DFT results

h-boron nitride (P6$_{3}$/mmc), antisite nitrogen on the boron sublattice next to the hydrogen interstitial, charge state -2, total spin S = 1/2, near-C1 symmetry, experimental lattice constants | r²SCAN on HSE06 geometries | integrated spin density summed over all B sites: 0.05 electrons | integrated spin density summed over all H sites: 0.02 electrons | integrated spin density summed over all N sites: 0.94 electrons
bare rutile SnO$_{2}$(110), ordered monolayer of the carboxylic acid C13H23F3O2 (R-COOH → RCOO* + H*, R = 12,12,12-trifluorododecyl, H* on a surface anion) | BEEF-vdW on rev-vdW-DF2 geometries (remark: not checked against measurements; sensitive to the slab's thickness; a small difference, which magnifies errors; at one density or more, not every molecule is bonded to the surface; at one density or more, protons moved, so the layer isn't quite the equation's product) | incremental reaction energy per added molecule (3.11 → 4.66 nm⁻², negative if exothermic): -1.0 eV
the aqueous cleavage of the Zn-O bond of Zn(OH)(H2O)2-OIn(OH)2(H2O) (a cluster model of an oxide of In, Ga, Zn or Sn, such as IGZO or ITO) by HCl, 3 further explicit waters, etchant at 1 mol/L, its parts already together, a path on which the metal first binds the new group | ωB97M-V/SMD//B3LYP-D4 (remark: this method missed its lab check; the metal has fewer neighbors than in many solids, so may react far more easily than its film; the metal may hold too few waters; ωB97M-V's barriers on metals are below measured ones; forms with a further bridge, which can be much lower, were left out) | ΔG‡ at 25 °C (maximum rise in G from the reactants or any prior minimum): 41.3 kJ/mol | log10 of the Eyring rate constant per bond (s⁻¹) at 25 °C and 1 M preassociated etchant: 5.6
β-Si$_{3}$N$_{4}$(0001) covered with NH$_{2}$ (6.0 nm⁻²) and NH (6.0 nm⁻²), gain peak (mostly the N-H stretch of hydrogen-bonded NH2 bonded to Si) in the infrared difference spectrum (after less before, reacting groups only, field normal to the surface, 20 cm-1 line width) of the step N-HfCl2(NH2)* + NH3 → N-HfCl(NH2)2* + HCl (earlier: HfCl4 binds at N-H and loses Cl as HCl, then NH3 replaces the grafted group's Cl with NH2, releasing HCl), cell area 1.5 nm² | r²SCAN+rVV10 (remark: not checked against measurements; the product may have lower forms) | increase in infrared intensity per cell (equivalent single line of the same height): 28 km/mol
SiCl$_{3}$(ads) → SiCl$_{2}$(ads) + Cl(ads) on Ni-terminated δ-Ni$_{2}$Si(100) (axes b < a < c), Si-precovered at 13.4 nm⁻², surface cell area 1.05 nm² | harmonic transition-state theory on r²SCAN+rVV10//rev-vdW-DF2 (remark: the same calculation in rev-vdW-DF2 missed its lab check on clean surfaces' barriers; the surface itself rearranges; the barrier may be too high, as the path starts above the reactants' lowest state; the saddle has no imaginary mode on a rigid slab) | decadic logarithm of the forward rate coefficient in s⁻¹ at 200 °C: 4.6 | decadic logarithm of the forward rate coefficient in s⁻¹ at 300 °C: 6.0 | decadic logarithm of the forward rate coefficient in s⁻¹ at 400 °C: 6.9
Al(CH$_{3}$)$_{2}$ on the Al-precovered (9.9 atoms nm⁻²), Al/Rh-terminated RhAl(110) surface, surface cell area 1.01 nm² | optB88-vdW//rev-vdW-DF2 (remark: the same calculation in rev-vdW-DF2 missed its lab check on clean surfaces) | formation energy w.r.t. Al(s) + CH$_{4}$(g) + H$_{2}$(g): 0.19 eV | adsorption energy penalty vs. the clean surface (positive = weaker binding): 0.39 eV
dimerized (100) surface of Si$_{0.5}$Ge$_{0.5}$ with (2×1) periodicity and one chlorine atom adsorbed on each dimer atom, Hf atom (bonded to 4 N, and to Cl of the surface) of intact adsorbed Hf(NMe2)4, adsorbed at an areal density of 0.82/nm² | PBEsol ΔSCF on r²SCAN+rVV10 geometries (remark: not checked against measurements; one random arrangement of the alloy; at best metastable, as a reacted form is lower; less sure for a transition metal in a compound) | Hf 4f7/2 chemical shift ΔE$_{B}$ relative to Hf with 4 N nearest neighbours in Hf(NMe2)4 vapour: 0.83 eV
molybdenum disulfide, Mo recoil, polytype 2H, knock-on atom with 6 bonds to S, 150-atom box at 0 K, r2SCAN+rVV10 cell parameters, knock-on direction roughly 3° from [$\bar{1}$010] and 38° away from heading toward a bonded neighbor, S atom 1.9 Å ahead lying 1.5 Å off the launch axis, initial kinetic energy 42.8 eV, one simulation | RPBE on r²SCAN geometries (remark: not checked against measurements) | maximum potential energy along the trajectory relative to the perfect crystal: 32.49 eV
N replacing O near the interface of an amorphous Al$_{2}$O$_{3}$ layer on amorphous InGa$_{3}$Zn$_{2}$O$_{8}$, 6.3 Å into the a-InGa$_{3}$Zn$_{2}$O$_{8}$ from interface 1 | HISS (remark: one site in one model; includes a wider rearrangement of the stack; an unsure charge correction; the same calculation in HSE06 missed its lab check) | (+5/+4) charge transition level above the VBM of amorphous InGa$_{3}$Zn$_{2}$O$_{8}$: 2.16 eV
4H-silicon carbide, antisite silicon on the carbon sublattice next to the oxygen interstitial, 4H polytype, charge -1, spin 1/2, on the hexagonal site of C, about Cs symmetry, nucleus: O with 4 Si at 1.82 to 1.90 Å, part of the defect, 1.82 Å from the atom with the most spin | PBEsol on HSE06 geometries (remark: this charge is never the stable one) | ¹⁷O isotropic hyperfine coupling constant: -68.1 MHz | axial component of the ¹⁷O hyperfine tensor, (A∥ − A$_{iso}$)/2: -21.4 MHz | oxygen-17 quadrupole coupling constant (QCC): -4.71 MHz | net spin within the atom's Voronoi cell: 0.123 electrons
aqueous cleavage of the Si-Sb bond of SiF3-SbH2 (a cluster model of antimony-doped silicon) by F⁻, associative pathway, 3 additional explicit waters, etchant concentration 1 mol/L | ωB97M-V/SMD//B3LYP-D4 (remark: this method missed its lab check; rough, as its top isn't a saddle) | contribution of the gas-phase electronic energy to Δ‡G at T = 25 °C: -38.7 kJ/mol | implicit solvation term in ΔG‡ (25 °C): 13.6 kJ/mol | ΔZPE term of the free-energy barrier ΔG‡ at 25 °C: 5.6 kJ/mol | thermal enthalpy correction to ΔG‡ (excluding ZPE) at 25 °C: 0.7 kJ/mol | entropic component of the activation free energy (−TΔS, 25 °C): 53.1 kJ/mol
O vacancy with added F near the amorphous ZrO$_{2}$/amorphous Al$_{2}$O$_{3}$ interface, 0.9 Å into the a-Al$_{2}$O$_{3}$ from interface 1 | r²SCAN (remark: one site in one model; shallow levels aren't counted) | equilibrium charge state for E$_{F}$ = E$_{VBM}$ of a-ZrO$_{2}$: 1 e | q(E$_{F}$ = E$_{CBM}$), a-ZrO$_{2}$: 0.00 e
H-covered AlN(0001), reaction Ga(C2H5)3(g) + H* → Ga(C2H5)2* + C2H6(g) (exchange with a surface group; the molecule's C atom bonds to the surface group's H atom, and the rest of the molecule stays on the surface) at a surface Al atom, H on three top atoms in four, 1.00 nm² cell | HSE06-D3(BJ)//r²SCAN+rVV10 (remark: not checked against measurements; other bonds change too) | reaction energy ΔE, separated reactants → separated products: -2.74 eV | energy of the adsorbed products relative to the separated reactants, before desorption: -3.45 eV | E$_{des}$ (product): 0.71 eV
Ti at the Σ5 CSL twist boundary on the (001) plane of fcc Ir, substitutional (Ir replaced), solute loading 1.35 atoms per nm² | r²SCAN | nearest-neighbor Ti-Ir distance (shortest): 2.61 Å | titanium solute charge by Bader partitioning: 1.62 e | solute-induced expansion normal to the boundary (relative to the clean boundary): 0.00 Å
HCl + Cd(OH)(SH)(H$_{2}$O)$_{2}$ → H$_{2}$S + CdCl(OH)(H$_{2}$O)$_{2}$ (in water), in pure water, 1 M undissociated molecules, continuum solvation only | PBE0-D3(BJ)/SMD//B3LYP-D4 (remark: checked against only a few measurements) | Δ$_{r}$G(25 °C): -42.0 kJ/mol
O_i near the a-HfO$_{2}$/a-In$_{3}$GaZn$_{2}$O$_{8}$ interface, in a-HfO$_{2}$, 0.8 Å from interface 2, bonded to 3 Hf + 1 Zn for q = 0 and 3 Hf + 1 Zn for q = -2 | r²SCAN (remark: one site in one model; the same calculation in HSE06 missed its lab check) | effective correlation energy U (negative for negative-U behavior), charge state -1: -0.16 eV
cubic gold (Fm$\bar{3}$m), substitutional sulfur | r²SCAN (remark: the same calculation in PBEsol missed its lab check) | relaxation volume: 3.1 Å³ | biaxial strain coefficient of the formation energy, (111) plane, tensile strain positive: -16 meV/% | strain derivative of the defect formation energy for uniaxial stress along [100] (tensile strain positive), minimum over defect orientations: -2 meV/% | dE_f/dε for uniaxial stress ∥ [100] (ε > 0 in tension, max. over orientations): -2 meV/%
SiBrI adsorbed on Si-terminated ZrSi2(021) (axes c < a < b) | r²SCAN+rVV10//rev-vdW-DF2 (remark: the same calculation in rev-vdW-DF2 missed its lab check) | formation energy (gas-phase reference states: HBr, SiH$_{4}$, HI, H$_{2}$): -2.71 eV
gas-phase dissociative electron attachment e⁻ + Mg(EtCp)(NH2) → Mg(NH2) + EtCp⁻ | ωB97M-V//ωB97X-D3(BJ) (remark: not checked against measurements) | thermodynamic threshold (T = 0 K): 1.89 eV
cubic gallium phosphide (F$\bar{4}$3m), O_P at the P core of the 30° Shockley partial dislocation, Burgers vector 1/6⟨112⟩, line along ⟨110⟩, glide plane (111), core structure: glide set, with its core atoms paired along the line, one defect per 15.4 Å of line | HSE06 on r²SCAN geometries (remark: not checked against measurements) | equilibrium charge state q at the dislocation core for E$_{F}$ = E$_{VBM}$ + E$_{g}$/2: -1 e | ground-state charge of the defect in bulk material away from the dislocation, E$_{F}$ at the middle of the band gap: 1 e | (+1/0) transition level above the bulk valence band maximum for the defect in bulk material: 1.39 eV | (0/-1) transition level above the bulk valence band maximum for the defect in bulk material: 1.48 eV
the gas-phase dissociation Co(vtms)(CO)2(NO) → Co(vtms)(CO)2 + NO, vtms: vinyltrimethylsilane | r²SCAN-D4//ωB97X-D3(BJ) (remark: not checked against measurements) | ΔE$_{diss}$(0 K): 2.04 eV
hydroxylated β-Ga$_{2}$O$_{3}$(010) surface with 5.8 terminal and 5.8 bridging OH groups per nm², N atom (in C11H25HfN3; bonded to 2 C and Hf) of reacted HfCp(NMe2)3 (turned into C11H25HfN3 (with H2 from the slab, on O)), adsorbed at an areal density of 0.73/nm² | r²SCAN+rVV10 (remark: other products may be lower) | N-C bond distance: 1.45 Å | N-Hf bond distance: 2.08 Å | Δz above the uppermost heavy atom of the adsorbate-free surface: 3.2 Å
tetragonal Ru$_{2}$Al$_{3}$ (I4/mmm), vacancy-mediated rhenium diffusion, substituting for Al, as a complex with a vacant Al site | optB86b-vdW on r²SCAN geometries (remark: not checked against measurements) | solute–vacancy binding enthalpy at 0 K (positive when the pair is bound): 0.40 eV
Bi diffusing along the Cu(111)/TiN(111) CSL interface (Ti termination), lattices matched 4:3 by surface cells, in-plane rotation 30°, TiN lattice strained to fit by -2.4% and -2.4% | RPBE (remark: the same calculation in r2SCAN missed its lab check; an idealized interface) | activation energy for migration of the Bi–vacancy pair on Cu sites along [$\bar{1}$01]: 0.63 eV | activation energy for migration of the Bi–vacancy pair on Cu sites along [1$\bar{2}$1]: 0.63 eV